Simulation summary

C20H22Br2N2O2 in P-1 by r2SCAN+rVV10 → mean Bader basin volume (C) 10.3 Å³, mean Bader basin volume (H) 5.1 Å³, mean Bader basin volume (O) 20.3 Å³, mean Bader basin volume (N) 11.0 Å³, mean Bader basin volume (Br) 39.9 Å³
YCr<sub>4</sub>Fe<sub>8</sub> in I4/mmm, No. 139 by DFT (r2SCAN) → mean Bader basin volume (Y) 14.3 Å³, mean Bader basin volume (Cr) 11.6 Å³, mean Bader basin volume (Fe) 13.4 Å³